{"compound": "C3H9ClSi", "space_group": "P21/m", "system": "at 8 GPa", "method": "HSE06+D3", "computed minimum direct energy gap [eV]": 7.558, "hole effective mass (harmonic mean over directions) [mₑ]": 1.258}
{"compound": "PdGeS4", "space_group": "P2/m", "method": "HSE06+D3(BJ)", "computed minimum direct energy gap [eV]": 1.188}
{"compound": "Hf3SSe3Te2", "space_group": "Cm", "method": "HSE12s", "computed minimum direct energy gap [eV]": 0.676}
{"compound": "C7H8As2O2", "space_group": "Cc", "method": "HSEsol", "computed minimum direct energy gap [eV]": 1.493}